[DFT (r2SCAN)] amorphous InGaZnO4, Ga atom (bonded to 4 O; 2.66 Å from the defect) at an O vacancy holding one H (charge -1; as H on metal; the missing O was bonded to 3 In and 1 Zn; nearest metals Zn at 1.7 Å, In at 2.0 Å, In at 2.3 Å, In at 2.3 Å and Zn at 3.0 Å) (remark: not checked against measurements; a learned potential made the glass; it may ionize in a larger cell; metals trap two of the electrons, and in HSE06 such forms are almost never as stable as charge +1; without the cell's charged background, about 0.2 eV higher per unit of positive charge; with the core hole its sign may differ): initial-state Ga 1s binding-energy shift (relative to its element's mean in the defect-free film) = 0.02 eV, initial-state Ga 1s binding-energy shift (relative to the same atom without the defect) = 0.02 eV